Simulation summary

6-fold supercell of a Σ3(111) cobalt grain boundary containing a monovacancy at the most compressed site
functional: PET-MAD (a learned potential)
mean segregation energy ΔE_seg per point defect: -0.118 eV
grain boundary formation energy: 1.00 J/m²
excess volume: 0.261 Å

a Σ5 twist (100) grain boundary in Co, second form, with S in hole 1 and B in hole 2
functional: PET-OMATPES (a learned potential)
mean segregation energy ΔE_seg per point defect: -2.48 eV
grain boundary formation energy: -0.954 J/m²
excess volume: 0.646 Å

the insertion of AlF into H3Si-PH2
functional: CCSD(T) at the basis limit
well depth of the reactant complex: 9.19 kJ mol⁻¹
energy of the insertion transition state relative to the free reactants: 104.86 kJ mol⁻¹
Δ_rE: -82.53 kJ mol⁻¹

O- and S-decorated Σ5(310) CSL boundary in Cu (configuration 2, O in interstitial position 2, S on the compressed host site)
functional: r2SCAN
mean segregation energy ΔE_seg per point defect: -1.21 eV
grain boundary formation energy: -0.647 J/m²
excess volume: 1.51 Å

(10-14) grain boundary in Ru, second form, with C in hole 2 and C in hole 3 and C for its tight atom
functional: PET-MAD (a learned potential)
mean segregation energy ΔE_seg per point defect: -0.742 eV
grain boundary formation energy: 0.312 J/m²
excess volume: 0.687 Å

substitutional As on Si site 1, coordinated by 2 Ti and 4 Si, on the film side of the interface between Si and amorphous Ti0.50Si0.50 (wide sample 4)
functional: a tunnelling model on HSE06 + SOC
log₁₀[ρ_c/(Ω cm²)]: -9.21

substitutional Se on Si site 1 (2 Ge and 2 Si neighbors) in layer 5 of the a-Ti0.50(Si,Ge)0.50/Si0.5Ge0.5 interface (sample 2)
functional: r2SCAN
added volume ΔV from the dopant: 8.12 Å3
energy retained once the dopant has been removed: 0.00071 eV
abs(ΔV) remaining after removal of the dopant: 0.15 Å3

P hopping along O-Si⁴⁺-O in amorphous SiO2, model A (around 134: Si-O-Si 171° and 138°)
functional: HSE06
energy of formation relative to the atom in the silicon crystal: 3.23 eV
site energy difference (final site minus initial site): -0.575 eV

O-covered Mo(110) prepared by dosing 1 L of O2 at 450 K
functional: the mean of r2SCAN and BEEF-vdW
adsorption energy of the last O atoms added: -4.27 eV
mean ΔE_ads per adsorbed O atom: -4.19 eV

COF2 elimination from F2(HO)Si–OCF3
functional: OrbMol (a learned potential, on PBE0 structures)
E_a: 1.349 eV
energy of reaction: -0.098 eV

O-doped Rh Σ5(310) GB (interstitial site 1)
functional: LDA (CP2K, on a learned potential's structure)
specific grain boundary resistance: 0.4996 fΩ m²

P_Si at the a-Pt0.50Si0.50/Si contact (plane 3, site 1, 4 Si neighbours, sample 3)
functional: r2SCAN (VASP, relaxed)
energy of segregation from the bulk: -0.919 eV
electron SBH shift: -0.581 eV
added volume ΔV from the dopant: -1.63 Å3

As hop via Si2+–O–Si4+ (Si(111)/SiO2 interface, model A, crossing 5, θ(Si–O–Si) = 130°, ε = +0.4%)
functional: HSE06
energy of formation relative to the atom in the silicon crystal: 2.71 eV
site energy difference (final site minus initial site): -0.117 eV
migration barrier height ΔE_m: 0.919 eV

Se_Si at the a-Ti0.50Si0.50/Si contact (plane 2, site 1, 4 Si neighbours, sample 19)
functional: a tunnelling model on HSE06 + SOC
log₁₀[ρ_c/(Ω cm²)]: -9.27

amorphous Ti0.50(Si,Ge)0.50 contact to Si0.5Ge0.5 with Ge replaced by As at film site 11 (neighbouring atoms 5 Ti, 2 Ge and 1 Si, sample 11)
functional: a tunnelling model on r2SCAN (VASP, relaxed)
log₁₀[ρ_c/(Ω cm²)]: -8.66

sample 3 of the junction between Si0.5Ge0.5 and amorphous Ti0.62(Si,Ge)0.38 with In in place of Ge (atomic layer 1, site 3, first coordination shell: 3 Ti, 1 Ge, 2 Si)
functional: HSE06 + SOC
energy of segregation from the bulk: -0.629 eV
electron SBH shift: 0.008 eV

As_Ge at the a-Ti0.50Ge0.50/Ge contact (plane 3, site 1, 4 Ge neighbours, sample 2)
functional: a tunnelling model on HSE06 + SOC
log₁₀[ρ_c/(Ω cm²)]: -9.42

Si hop via the Si³⁺-O-Ge bridge with Ge on the Si⁴⁺ site in Si(110)/SiO2 interface model A (across 1, ∠Si-O-Si = 125°) at a strain of -0.1%
functional: r2SCAN (VASP, relaxed)
energy of formation relative to the atom in the silicon crystal: 3.37 eV
site energy difference (final site minus initial site): -1.28 eV

Σ3(112) GB of Ir with H_i at site 1 and Si_Ir at the tight site
functional: r2SCAN (our DFT code, relaxing)
mean segregation energy ΔE_seg per point defect: -0.386 eV
excess volume: 1.00 Å
specific grain boundary resistance: 0.8966 fΩ m²

the insertion of SnCl(SH) into H3Sn-OH
functional: ωB97M-V (Psi4, def2-TZVPD)
well depth of the reactant complex: 85.64 kJ mol⁻¹
energy of the insertion transition state relative to the free reactants: 15.44 kJ mol⁻¹
Δ_rE: -47.94 kJ mol⁻¹

B_Si at the a-Ti0.50Si0.50/Si contact (plane 5, site 1, 4 Si neighbours, sample 23)
functional: HSE06 (our DFT code, unrelaxed)
energy of segregation from the bulk: -0.433 eV
electron SBH shift: 1.15 eV

Te hop via O-Si⁴⁺-O (Si(001)/SiO2 interface, model A, around site 17, ∠Si-O-Si 142°/165°, strain -8.0%)
functional: PET-MAD (a learned potential)
energy of formation relative to the atom in the silicon crystal: 3.66 eV
migration barrier height ΔE_m: 0 eV

S-doped Mo Σ5(310) GB (interstitial site 1)
functional: r2SCAN
mean segregation energy ΔE_seg per point defect: -2.78 eV
grain boundary formation energy: -0.997 J/m²
excess volume: 0.795 Å
specific grain boundary resistance: 1.407 fΩ m²

O-covered Ir(111) under a strain of +5%
functional: HSE06 (VASP, free layers: 2, layers: 4)
adsorption energy of oxygen at a coverage of 1/4 ML: -2.28 eV
ΔΦ at 1/4 ML: 0.25 eV

substitutional Al on Si site 1 (1 Ge and 3 Si neighbors) in layer 5 of the a-Ti0.33(Si,Ge)0.67/Si0.5Ge0.5 interface (sample 4)
functional: a tunnelling model on r2SCAN (our DFT code, on VASP's structure)
log₁₀[ρ_c/(Ω cm²)]: -9.43

O-doped Mo Σ5(310) GB (interstitial site 3)
functional: PET-MAD (a learned potential)
mean segregation energy ΔE_seg per point defect: -2.42 eV
grain boundary formation energy: -0.821 J/m²
excess volume: 0.571 Å

Σ27(115) rhodium grain boundary with chlorine occupying interstice 1
functional: PET-MAD (a learned potential)
mean segregation energy ΔE_seg per point defect: -1.37 eV
grain boundary formation energy: 0.0941 J/m²
excess volume: 0.883 Å

Σ5(210) grain boundary in Cu, second form, with its roomy atom taken out and its tight atom taken out
functional: PET-MAD (a learned potential)
mean segregation energy ΔE_seg per point defect: -1.19 eV
grain boundary formation energy: 1.06 J/m²
excess volume: 0.278 Å

elementary oxygen diffusion step along O–Si(IV)–O around site 27 (128° and 129° Si–O–Si bridges) in amorphous SiO2 sample B
functional: HSE06
site energy difference (final site minus initial site): 0.0261 eV
migration barrier height ΔE_m: 1.62 eV

oxygen on a monolayer of Mg on Ti(0001) at -2.5% strain
functional: PET-MAD (a learned potential)
adsorption energy of oxygen at a coverage of 1/4 ML: -5.00 eV
oxygen adsorption energy for the coverage step from 1/4 to 1/2 ML: -4.73 eV
differential O adsorption energy from 1/2 to 1 ML: -2.99 eV
perpendicular O vibrational frequency at 1/4 ML: 426 cm^-1

O-covered Ru(0001) under a strain of -2%
functional: the mean of r2SCAN and BEEF-vdW
adsorption energy of oxygen at a coverage of 1/4 ML: -2.73 eV
oxygen adsorption energy for the coverage step from 1/4 to 1/2 ML: -2.18 eV
differential O adsorption energy from 1/2 to 1 ML: -1.51 eV
ΔΦ at 1/4 ML: 0.25 eV
perpendicular O vibrational frequency at 1/4 ML: 498 cm^-1
ΔE_swap of the top two layers with O adsorbed: 0.00 eV/atom

a Σ5(310) grain boundary in Cu with S in hole 2
functional: LDA (CP2K, on a learned potential's structure)
specific grain boundary resistance: 0.8471 fΩ m²